First-principles data

At the r²SCAN level, InP (indium phosphide) in No. 216 (tensile loading in the [211] direction, uniaxial stress state) shows a shortest In-P distance (among the unstrained crystal's neighbours, at the highest stress) of 2.55 Å and a longest In-P distance (among the unstrained crystal's neighbours, at the highest stress) of 2.93 Å.